Computed values

Compound	Space group	Case	Theory	Remark	WF [eV]
RbCrVCl6	-	(11-20) film, about 9 Å thick, with I for the outermost Cl	PBEsol	-	5.02
rhombohedral Co2 Cu1 Ni1(11-20) slab	R3m	4.9 Å film	r2SCAN	-	4.45
tetragonal Cd1 Se2 Sn1(110) slab	P4/mmm	5.8 Å film	r2SCAN	doubtful	4.15
hexagonal Ga1 Mg1 Sc1(10-10) slab	P-62m	18.1 Å film	r2SCAN	-	3.53
In3GaSe3S	-	Pb substituting for Ga in a sheet, 1 in 4	LDA	-	5.26
Hf3Zr2S2Se8	-	P substituting for Se (site 4 of 8) in a sheet, 12.5% P	EV93	doubtful	5.58
tetragonal Nb1 Pd4(100) slab	I4/m	9.4 Å film	r2SCAN+rVV10	-	4.46
monoclinic Ga1 In3 N6 Sc2(100) slab	C2/m	9.6 Å film	WC	doubtful	3.88
cubic Co1 Ir1 Zn1 Zr1(110) slab	F-43m	10.8 Å film	HSE06	-	4.25
cubic Co1 Mn2 Zn1(110) slab	F-43m	4.0 Å film	r2SCAN	-	4.12
tetragonal Ga1 Nb1 Zn1(001) slab	P4/nmm	13.6 Å film	r2SCAN+SOC	-	4.25
tetragonal Cu1 Ni1 Pd1(110) slab	I4mm	3.7 Å film	vdW-DF-cx	-	4.87
Ca1 Cu2 Mg2	-	(010)-oriented film, about 9 Å thick (on the ordered crystal's own axes)	r2SCAN	-	3.36
hexagonal C2 Mo3 N2 Ta1(11-20) slab	P-6m2	5.8 Å film	HSE06	-	3.97
orthorhombic Rh3 V2(110) slab	Immm	8.6 Å film	vdW-DF3-opt2	-	5.02
Sn2 V1	-	(0001)-oriented film, about 7 Å thick, with Ge for the outermost Sn	HSE12s	doubtful: the run may have ended in a false, metastable or unconverged electronic or spin state	4.29
tetragonal Nb3 Ta2 Zr1(110) slab	P4/mmm	9.3 Å film	PBEsol	-	4.55
orthorhombic Te5 Ti1	Cmcm	two-dimensional crystal, 1 layer	r2SCAN	doubtful	4.44
tetragonal Ca1 Mg1 Y1 Zn1(110) slab	P4mm	10.1 Å film	HSE12s	-	3.17
monoclinic Ba1 Pd2 Sb1 Sn1(010) slab	P2₁/m	4.7 Å film	PBEsol	-	3.65
Cd2SSe	I41/amd	(110) surface, 5.9 Å film	HISS	doubtful: this k-mesh is coarse for a metal	5.36
tetragonal Co4 Mn1(110) slab	I4/m	3.9 Å film	HSE12	-	3.89
Ba2CaCu2ZnO6	P4/mmm	(101) surface, 11.0 Å film	HSE12s	doubtful	3.32
tetragonal Ag1 Sn1(110) slab	I4/m	15.0 Å film	PBEsol	-	4.24